First-principles data

solid Ti(C16H22N2Si)(NMe2)2 (C16H22N2Si has SMILES Cc1c(C)c(C)[c-]([Si](C)(C)[N-]c2ccccn2)c1C), molecular solid, space group: P21/c, formula units per primitive cell: 4 by PBE0-D4//rev-vdW-DF2 (remark: the same calculation in rev-vdW-DF2 missed its lab check on differences between like compounds) → static-lattice sublimation energy 119.9 kJ mol⁻¹, enthalpy of sublimation at 298 K, estimated as the static sublimation energy minus 2RT 114.9 kJ mol⁻¹, dispersion component (D4) of the static energy of sublimation 135.5 kJ mol⁻¹
perovskite SrTiO₃:Hf (1 Hf_Ti per 4 f.u.), epitaxial (111) film, misfit strain -2%, P1 symmetry, a ≤ b ≤ c in pseudocubic notation by DFT (LDA) (remark: not checked against measurements; for one orientation of the dopants; omits the quantum motion that keeps real SrTiO3 non-polar; includes local shifts around the defects) → site-averaged Ti polar displacement δa 0.001 angstrom, average polar displacement of Ti along b 0.005 angstrom, mean polar displacement Δ_Ti along c 0.043 angstrom
the reaction Ti(CH3CH(CH3)O)4* → Ti(CH3CH(CH3)O)3* + CH3CH(CH3)O* on Si-terminated C54-TiSi2(111) by optB88-vdW//rev-vdW-DF2 (remark: the same calculation in rev-vdW-DF2 missed its lab check) → forward barrier Ea,fwd, referenced to the adsorbed reactant 1.34 eV, ETS relative to the gas-phase reactant -0.73 eV
adsorbed NH₃ on a hydroxylated monoclinic ZrO₂(1̄11) slab with 2.3 terminal OH, 2.3 bridging OH and 2.3 H₂O per square nanometre, molecular adsorbate, areal density 0.75 nm⁻² by r2SCAN+rVV10 → shortest interfacial N-Zr bond, adsorbate N to substrate Zr 2.40 angstrom, largest Δr(N–H) upon adsorption 0.005 angstrom
Si, substitutional platinum impurity, charge +1, spin 1/2, about C3v symmetry, nucleus: Pt with 4 Si at 2.36 to 2.37 Å, part of the defect, 2.37 Å from the atom with the most spin by r2SCAN on HSE06 geometries (remark: transition-metal guests' couplings missed their lab check; the orbital term is left out, and may be large; in a test radical the isotropic part was over 25% off the all-electron value) → b(¹⁹⁵Pt) (A∥ = a_iso + 2b) 262 MHz
exchange reaction MoCl₄(g) + AlH₃(g) → MoHCl₃(g) + AlH₂Cl(g) by ωB97X-D3(BJ) → d(Mo–H) of the new bond in the first product 1.65 angstrom, MBO of the newly formed Mo–H bond in product 1 0.98, q_Mo (Hirshfeld, product 1) 0.57 e, length of the newly formed Al–Cl bond in the second product 2.10 angstrom, Mayer bond order (MBO) of the newly formed Al–Cl bond in the second product 1.18, Hirshfeld charge of the aluminum atom in the second product 0.52 e
the aqueous cleavage of the Ge-H bond of GeH(SiH3)F-H (a cluster model of SiGe) by HF, 3 further explicit waters, etchant at 1 mol/L, associative path by DLPNO-CCSD(T)/CBS//B3LYP-D4 plus ωB97M-V/SMD solvation (remark: this method missed its lab check; ωB97M-V's barriers for Ge and SiGe are far above those from measured etch rates) → Gibbs free energy barrier at 25 °C (largest rise from the reactants or any preceding minimum) 146.5 kJ mol⁻¹, log10 of the Eyring rate constant per bond (s⁻¹) at 25 °C and 1 M etchant -12.9
β-Si3N4(0001) with 6.0 NH2 and 6.0 NH per nm², band of the Mo-N stretch of N bonded to Mo and Si (mixed with the twist of NH2 bonded to two Si; Si-N stretch of N bonded to Mo and Si; one mode per cell) at the reacting site before the step N-MoF5* + N2H4 → N-MoF4(NHNH2)* + HF (earlier: MoF6 binds at N-H and loses F as HF; one surface proton had also moved), 1.5 nm² cell by r2SCAN+rVV10 → ⟨d⟩ of the stretching bonds 1.768 angstrom, bond-projected interatomic force constant in Cartesian coordinates 31.6 eV/Å², band composition (share of the assigned motion) 30 %